Simulation summary

formula & symmetry & case & functional & remark & result & measured \\
\hline
Zr₂C & Pa3̄ & - & PBE & - & formation enthalpy -0.32 eV per atom & - \\
YbAlO3 & Pnma & - & r2SCAN & - & atomic volume 10.0 Å3/atom & - \\
FeO₂H₂F & C222₁ & - & a test of r²SCAN's magnetic order (no splitting calculated) & - & mean altermagnetic spin-splitting energy calculated with the HSE06 hybrid functional 0.000 eV & - \\
MgLa₂Sb₄ & P4̄m2 & compare: elements & LDA & - & LDA equilibrium volume 28.87 Å3/atom; energy of formation ΔE_f (DFT-LDA) -0.849 eV per atom & - \\
Sn₂Ni₃Ti₂ & R3m & - & r2SCAN & - & mass per unit volume 7.86 g/cm3; energy above the convex hull of competing phases 67 meV atom⁻¹; energy of cohesion 4.72 eV per atom; density of states at the Fermi level 0.49 per eV per atom & - \\
GaInO₃ & Pnma & non-spin-polarized & PBE & - & formation enthalpy -1.61 eV per atom & - \\
ν-DyBO₃ & - & - & G₀W₀@r²SCAN & 4f levels left out & calculated E_g,dir − E_g (G0W0, no excitonic effects) 0.00 eV & - \\
cubic antiperovskite K₃OCl & - & - & PBE & - & formation enthalpy -1.39 eV per atom & - \\
SnSrP & P4/nmm & - & r2SCAN & - & elastic shear modulus 25 GPa; modulus of elasticity 64 GPa & - \\
Ag₃LiO₂ & Ibam & - & r²SCAN+rVV10 & - & K_0 86 GPa & - \\
Mo₂NH & I4₁/amd & - & r2SCAN & - & formation enthalpy -0.20 eV per atom & - \\
Li4CoO5 & P63/mmc & - & r²SCAN+U & - & calculated minimum direct band gap 2.08 eV & - \\
Sn₃RhRu₅Mg₃ & I4̄m2 & - & r2SCAN & - & atomic volume 15.5 Å3/atom & - \\
Ti₇F₂₇ & C2 & - & r²SCAN+U & - & mass per unit volume 2.07 g/cm3; energy above the convex hull of competing phases 25 meV atom⁻¹ & - \\
FeF3 & Fd-3m & - & PBE+U & - & calculated energy band gap 2.85 eV & - \\
BiHgK & P6₃/mmc & - & HSE06 & - & mass per unit volume 6.55 g/cm3; energy above the convex hull of competing phases -58 meV atom⁻¹ & - \\
Na₄TeO₅ & P1̄ & - & r2SCAN & - & magnetic moment 0.00 μB per atom & - \\
PdFe & Pmmm & - & r2SCAN & - & atomic volume 13.7 Å3/atom & - \\
CuKSb₂TeSe₃ & Cmcm & - & r²SCAN+rVV10 & - & magnetic moment 0.00 μB per atom & - \\
CdAg₂Hf & Fm3̄m & - & r2SCAN & - & mass per unit volume 11.30 g/cm3; energy above the convex hull of competing phases 78 meV atom⁻¹; energy of cohesion 3.30 eV per atom; density of states at the Fermi level 0.38 per eV per atom & - \\
FeO(OH) & R3m & - & r²SCAN+U+rVV10 & - & maximum local magnetic moment 3.97 μB; magnetisation μ_0M 0.00 T; E(lowest non-FM order) − E(FM) -37 meV per magnetic atom & FeO(OH) (α (goethite), Pnma): ordered moment 4 μB (for Fe); FeO(OH) (goethite, Pnma): saturation magnetisation 0.0025 T (weak moment from uncompensated spins at vacancies) \\
Co₃Mg₄Ca₄H₁₉ & R3m & - & r2SCAN & - & atomic volume 9.7 Å3/atom & - \\
InPtNa₂ & F4̄3m & - & r2SCAN & - & magnetic moment 0.00 μB per atom & - \\
LiBF₄ & Cmcm & - & PBE0 & - & calculated energy band gap 11.85 eV & - \\